{"compound": "GeSi3C3Sn", "space_group": "#25", "system": "uniaxially strained by +3% along [100], zero transverse strain", "method": "DFT (PBE)", "remark": "doubtful", "strain-induced change in total energy [meV atom⁻¹]": 10.63}
{"compound": "Sn3Ge4SeTe6", "space_group": "#8", "system": "-1% equibiaxial strain in (001)", "method": "DFT (r2SCAN)", "strain-induced change in total energy [meV atom⁻¹]": 1.005, "mean in-plane normal stress in the tension-positive convention [GPa]": -0.484}
{"compound": "NaNCO", "space_group": "#160", "system": "uniaxial [0001] strain of +2.4%", "method": "DFT (PBE)", "strain-induced change in total energy [meV atom⁻¹]": 1.592, "tension-positive uniaxial stress [GPa]": 1.759}
{"compound": "NaOH", "space_group": "R3m", "system": "+1.5% shear strain between [0001] and [11-20]", "method": "PET-OMat-S (machine-learned potential)", "strain-induced change in total energy [meV atom⁻¹]": 0.166, "stress in shear [GPa]": 0.338}
{"compound": "scandium aluminum nitride (ScAl2N3)", "space_group": "#186", "system": "+1.12% [1-100]/[11-20] shear strain", "method": "MACE-MPA-0 (machine-learned potential)", "strain-induced change in total energy [meV atom⁻¹]": 0.431, "stress in shear [GPa]": 1.033}
{"compound": "CoAl intermetallic", "space_group": "#166", "system": "+1% equibiaxial strain in (0001)", "method": "MACE-MPA-0 (machine-learned potential)", "strain-induced change in total energy [meV atom⁻¹]": 2.142, "mean in-plane normal stress in the tension-positive convention [GPa]": 2.732}
{"compound": "Hg3AsSe4I", "space_group": "#186", "system": "+2.25% [1-100]/[11-20] shear strain", "method": "PBE+D3(BJ)", "strain-induced change in total energy [meV atom⁻¹]": 0.863, "stress in shear [GPa]": 0.433}
{"compound": "gamma-InSe", "space_group": "#160", "system": "uniaxial [11-20] strain of -0.8%", "method": "PET-OMat-S+D3(BJ) (machine-learned potential)", "strain-induced change in total energy [meV atom⁻¹]": 0.308, "tension-positive uniaxial stress [GPa]": -0.418}